Computed values

| Formula | Space group | Method | RI (long-wavelength limit) | ion-clamped dielectric constant | 589 nm refractive index | Δn (long-wavelength limit) | Optical birefringence at 589 nm | Reciprocal dispersive power |
|---|---|---|---|---|---|---|---|---|
| Br2HgIK | P21/m | r2SCAN+rVV10 shifted to the HSE06 gap | 1.99 | 3.95 | 2.09 | 0.237 | 0.305 | 12 |